Calculated properties

Compound	Symmetry	Functional	Remark	E$_{form}$ [eV/atom]
WCo4	I4/m	r2SCAN	doubtful: it includes the strain energy of another functional's geometry	0.1
Mg$_2$Sc$_2$Ti	I4/mmm, #139	TPSS	doubtful: it includes the strain energy of another functional's geometry	0.0
Sc$_3$Ga$_2$Al$_2$N$_7$	R3m, #160	r2SCAN	-	-1.3
VCrB2	Cm	SevenNet-0 (machine-learned potential)	-	-0.8
FeGa	Pm-3m, #221	rSCAN	-	0.1
Ni$_4$B	R-3m, #166	PBEsol	-	0.0
LaCoIrAsP	C222, #21	optB86b-vdW	-	-0.8
Ir3Cu5	P4mm	rev-vdW-DF2	doubtful: it includes the strain energy of another functional's geometry	0.2